Calculated properties

We ran r²SCAN on TlPS3 (space group Immm) and found that its formation enthalpy is -0.44 eV/atom.
We ran LDA on AgCaISe (space group #166) and found that its formation enthalpy is -1.30 eV/atom.
We ran PET-MAD-S 1.6+D3(BJ) (machine-learned potential) on Al₄Ga₃Sb₇ (space group #160) and found that its formation enthalpy is -0.22 eV/atom.
When Al6PAs2Sb3 (space group P3m1) is calculated with SCAN+rVV10, the formation enthalpy is -0.34 eV/atom.
We ran vdW-DF-cx on Ca₄GeO₈Si (space group #22) (remark: doubtful: it includes the strain energy of another functional's geometry) and found that its formation enthalpy is -2.97 eV/atom.
When Ga₂NiZr₆ (space group #189) is calculated with HSE06, the formation enthalpy is -0.45 eV/atom.
We ran r²SCAN on Ba₃ClI₂P₃Sr₃ (space group #8) and found that its formation enthalpy is -1.80 eV/atom.
We ran r²SCAN+D3(BJ) on AuGaSSe (space group #8) (remark: doubtful: it includes the strain energy of another functional's geometry) and found that its formation enthalpy is -0.23 eV/atom.
We ran RPA@r²SCAN on kesterite copper cadmium germanium sulfide and found that its formation enthalpy is -0.59 eV/atom.
When Au₂CaMgSn (space group #119) is calculated with HSE06, the formation enthalpy is -0.56 eV/atom.
We ran PBEsol on Cu₂FePt (space group #99) and found that its formation enthalpy is -0.03 eV/atom.
We ran HSE06 on Si₄VW₃ (space group #47) and found that its formation enthalpy is 0.08 eV/atom.
When AuLu₃Ni₂ (space group #123) is calculated with BEEF-vdW, the formation enthalpy is -0.57 eV/atom.
When AsS₂Sc₃ (space group #164) is calculated with BEEF-vdW, the formation enthalpy is -1.72 eV/atom.
When Al₄Co (space group #166) is calculated with RPA@PBEsol (remark: doubtful: it includes the strain energy of another functional's geometry), the formation enthalpy is -0.09 eV/atom. As measured, Al4Co (phase not stated) has a formation enthalpy of -0.334 eV/atom (298 K).
When Cs3KAu2AsP (space group Pm) is calculated with OFR2, the formation enthalpy is -0.52 eV/atom.